Task: estimate the BEEF-vdW result for Pt3AgCu2Al2 (Pmmm).
Answer: density of states within about 0.4 eV of the Fermi level 0.255 states/eV per atom

Q: What does DFT-PBEsol give for a Na3CoO2(100) slab (P4_2/mnm) (13.9-Å-thick slab)?
A: The electron affinity is 1.84 eV.

Q: What does DFT-r2SCAN give for the (101) surface of Cu2SiSe4 (I-42m) (18.9 Å film)?
A: The density of states within about 0.2 eV of the Fermi level is 0.748 states/eV per atom.

Q: What does DFT-PBEsol give for Ga incorporated on the Ge sublattice in Cu2ZnGeTe4 (I-4) (1/5 substitution)?
A: The calculated gap between filled and empty levels is 0.000 eV.

Task: estimate the optPBE-vdW result for a (110)-oriented film of Mg2YAg (thickness ≈ 7 Å, Cd substituted for the outermost Mg).
Answer: density of states within about 0.2 eV of the Fermi level 0.811 states/eV per atom

Q: What does SG4 give for Ba4GeTeIBr (P2/m)?
A: The energy of formation is -1.43 eV/atom.

Q: What does DFT-r2SCAN give for an YRhIn(10-10) slab (P-62m) (19.2-Å-thick slab)?
A: The mean distance to the nearest neighbour is 2.813 Å, the distance between the film's outermost nuclei is 17.71 Å and the shortest distance between two atoms is 2.722 Å.

Task: estimate the HISS result for a KSr2RuO5(100) slab (Immm) (7.7-Å-thick slab) (remark: not the ground state).
Answer: net moment 0.33 μB/atom

Q: What does DFT-r2SCAN give for Cd incorporated on the Al sublattice (next to 3 Ga, 2 Ge and 5 W) in W3GaAl3Ge2 (C2) (1/9 substitution)?
A: The density of states within about 0.4 eV of the Fermi level is 0.290 states/eV per atom.

Task: estimate the MS0 result for the neutral Pb vacancy (site 2 of 6) in ordered PbSe0.375Te0.625 (Pmm2) (supercell of 32 atoms).
Answer: calculated widest gap near the Fermi level 0.677 eV and calculated gap between filled and empty levels 0.000 eV

Task: estimate the DFT-PBEsol result for the neutral Sr vacancy (17-fold site) in Sr3Mg9Zn2 (Immm) (supercell of 42 atoms).
Answer: density of states within about 0.4 eV of the Fermi level 0.569 states/eV per atom

Q: What does PET-OMAD-S (machine-learned potential) give for a neutral S interstitial in Hf3ZrS7Te (Pm) (24-atom cell, from the pure elements) (remark: doubtful: it includes the strain energy of another functional's geometry)?
A: The defect formation energy is 0.58 eV.

Q: What does HSE12 give for HgZn4S3Te2 (R3m)?
A: The calculated band gap is 1.24 eV.

Task: estimate the DFT-HSE06 result for Ag2MoBr6 (R-3).
Answer: largest spin moment on one atom 1.752 μB

Task: estimate the DFT-HSE06 result for the (101) surface of Y4Sc3 (I4/mmm) (6.8 Å film) (remark: doubtful: it includes the strain energy of another functional's geometry).
Answer: surface energy 1.08 J/m2

Task: estimate the DFT-HSE06 result for Rh incorporated on the Sn sublattice in ilmenite-type CdSnO3 (1/8 substitution) (remark: doubtful: it includes the strain energy of another functional's geometry).
Answer: substitution energy 3.19 eV

Q: What does vdW-DF3-opt1 give for TeAsI (P2_1/m)?
A: The calculated widest gap near the Fermi level is 0.889 eV and the calculated gap between filled and empty levels is 0.889 eV.

Task: estimate the DFT-HSE06 result for PtPdGe2 (Pmn2_1).
Answer: volume 16.1 Å³/atom

Q: What does SevenNet-0 (machine-learned potential) give for the neutral O vacancy in AgCuO2 (P6_3/mmc) (supercell size: 32 atoms, reference: pure elements)?
A: The defect formation energy is 0.64 eV.

Q: What does DFT-HSE06 give for Ni3AuSb8 (R-3)?
A: The density of states within about 0.4 eV of the Fermi level is 0.314 states/eV per atom.

Task: estimate the DFT (LDA) result for the (110) surface of Ca2LaCu (P4mm) (7.6 Å film) (remark: doubtful: it includes the strain energy of another functional's geometry).
Answer: surface energy 0.69 J/m2

Task: estimate the DFT-r2SCAN result for a neutral P antisite on the As site in B3PAsSb (Cm) (supercell size: 36 atoms, reference: pure elements).
Answer: defect formation energy -0.59 eV

Q: What does DFT-r2SCAN give for LaPd4AlIn (I-4m2)?
A: The density is 9.135 g/cm³, the mean distance to the nearest neighbour is 2.775 Å, the lattice constant a is 6.786 Å, the lattice constant c is 5.577 Å, the mean distance from In to its 10 nearest neighbours is 2.807 Å and the mean distance from Al to its 10 nearest neighbours is 2.807 Å.

Q: What does DFT-HSE06 give for a neutral Fr interstitial in FrAt (Pm-3m) (32-atom cell) (remark: doubtful)?
A: The net spin moment of the cell is 1 μB.